Computed values

initially clean Mo(110) with 14.3 S atoms added per nm², recoil ejection of S from the surface, outermost S atom with 1 S-Mo bond to the surface, recoil along the outward surface normal, 0.84 nm² cell, 0 K; r2SCAN molecular dynamics (remark: not checked against measurements); outward kinetic energy left to the S once it has escaped (estimated after a recoil of 6.231 eV): 0.12 eV; outward kinetic energy left to the S once it has escaped (estimated after a recoil of 6.8 eV): 0.97 eV